DFT results

B2GP-PLYP-D3(BJ)//ωB97X-D3(BJ) gives the gas-phase dissociative ionization e⁻ + AlCl3(NHMe2) → AlCl3 + HNMe2⁺ + 2 e⁻ (remark: not checked against measurements) a thermochemical threshold at 0 K of 10.07 eV. r2SCAN-D4//ωB97X-D3(BJ) predicts that the gas-phase dipolar dissociation e⁻ + CH₂FCH₂F → CH₂F⁺ + CH₂F⁻ + e⁻ (parent molecule: 1,2-difluoroethane) (remark: not checked against measurements) has a thermochemical threshold at 0 K of 12.84 eV.